- ordered Cd₀.₅Hg₀.₅Se in P-4m2, m/n superlattice, m = 3, n = 3: HSE computed band gap 0.2 eV
- ordered Hf₀.₅Ti₀.₅In₀.₅Al₀.₂₅Ga₀.₂₅ in Pmm2, m/n superlattice, m = 2, n = 2: HSE computed band gap 0.0 eV
- ScInN2 in Cmmm, 1 + 1 superlattice: evGW@r2SCAN computed band gap 2.5 eV
- cubic perovskite CaO₃Zr: vdW-DF3-opt1 computed band gap 3.3 eV
- BeCd2SSe2 in Imm2: CAM-B3LYP computed band gap 4.8 eV
- ordered Ba₀.₅Sr₀.₅MgO₄ in C2, m/n superlattice, m = 1, n = 1: DD-r2SCANH computed band gap 5.5 eV
- Cu₅MoRhTa in Cm, m/n superlattice, m = 2, n = 2: HSE computed band gap 0.0 eV
- SeZn in Fm-3m: HSE12s computed band gap 0.0 eV; vs lab value: SeZn (cubic, F-43m): band gap = 2.67 eV (300 K)
- Na₂SSeSr in P3m1, m/n superlattice, m = 3, n = 3: r²SCAN computed band gap 3.1 eV
- ordered Hf₀.₅Ti₀.₅GeO₄ in P2/c, m/n superlattice, m = 2, n = 2: HSE computed band gap 4.2 eV
- Rb2Al2BiAsH2 in Pc, 2 + 2 superlattice: TASK computed band gap 2.8 eV
- Co₂Fe₃Mn₃ in Pmm2, m/n superlattice, m = 1, n = 1: r²SCAN computed band gap 0.0 eV
- NbWB4 in R3m, 1 + 1 superlattice: WC computed band gap 0.0 eV
- CaSe₃Sn₂ in P-3m1: HSE computed band gap 0.7 eV
- SnTe in P6₃/mmc: LDA computed band gap 0.0 eV; vs lab value: SnTe (NaCl type, Fm-3m): band gap = 0.18 eV (300 K)
- AsB₄P₂Sb in Pm, m/n superlattice, m = 1, n = 1: GFN1-xTB (tight binding) computed band gap 1.5 eV
- SbSnV₂ in Pmmm, m/n superlattice, m = 1, n = 1: r2SCAN-L computed band gap 0.0 eV
- CaIMgSb, atomically thin sheet, bilayer, parallel stacking, I over Ca: HSE06+D3 computed band gap 2.1 eV
- Cu₃FeSe₄ in P-43m: GGA-PBEsol computed band gap 0.0 eV
- CsRbCaMgSb2 in Pm, 2 + 2 superlattice: HSE computed band gap 1.7 eV
- OSn in Pmn2₁: DD-r2SCANH computed band gap 2.4 eV; vs lab value: OSn (P4/nmm): band gap = 0.7 eV
- ordered Mg₀.₅Cd₀.₅Te in P-3m1, m/n superlattice, m = 1, n = 1: HSE computed band gap 0.6 eV
- Ge2AsP in Amm2, 1 + 1 superlattice: HSE computed band gap 0.0 eV
- HfO₂ in Pmn2₁: RS-DDH+SOC computed band gap 5.9 eV; vs lab value: HfO2 (amorphous): band gap = 5.7 eV (electron energy loss spectroscopy)